Computed values

Crystal & Space group & Case & Functional & Remark & Mean density of states in a window of roughly ±0.2 eV centred on E$_F$ [states/eV per atom] \\
\hline
TaNbCo2 & P21/m & - & r2SCAN & - & 0.515 \\
La$_6$CSb$_2$ & Fm$\bar{3}$m, #225 & (111)-oriented surface, 17.3 Å thin film & r²SCAN+D3(BJ) & - & 1.181 \\
Ti2Ir & I4/mmm & (100) surface, 4.6 Å film & LDA & - & 1.418 \\
Ti$_2$NbC$_3$ & P$\bar{3}$m1, #164 & - & LDA & - & 0.285 \\
InNiGe & F-43m & (110) surface, 4.2 Å film & PBEsol & - & 0.575 \\
Pd$_3$Se$_2$ & Cmcm, #63 & (100)-oriented surface, 7.1 Å thin film & LDA & doubtful & 0.540 \\
InPd$_2$BaGe & P4/nmm, #129 & (100)-oriented surface, 9.0 Å thin film & LDA & doubtful & 0.724 \\
Ti$_4$HfN$_4$ & I4/m, #87 & - & HSE06 & - & 0.379 \\
TiNb2Ga4 & I4/mmm & (101) surface, 8.4 Å film & r²SCAN+SOC & - & 0.582 \\
CrMo$_2$WN$_4$ & P$\bar{6}$m2, #187 & (11$\bar{2}$0)-oriented surface, 5.6 Å thin film & HSE06 & doubtful & 0.347 \\
Ru2PtNiAl4 & P4mm & - & HSE06 & - & 0.251 \\
NbNiP$_2$ & P6$_3$/mmc, #194 & (10$\bar{1}$0)-oriented surface, 11.6 Å thin film & PBEsol & - & 0.581 \\
Zn$_2$Ca$_3$Sr$_4$ & C2/m, #12 & (010)-oriented surface, 4.2 Å thin film & r2SCAN & doubtful & 1.038 \\
Ga$_4$IrCa & Pmma, #51 & (001)-oriented surface, 6.9 Å thin film & optB88-vdW & - & 0.789 \\
Ti3FeRh2 & P4/mmm & (110) surface, 8.2 Å film & LDA & - & 0.932 \\
TaNi3 & R-3m & (0001) surface, 6.4 Å film & HISS & - & 0.510 \\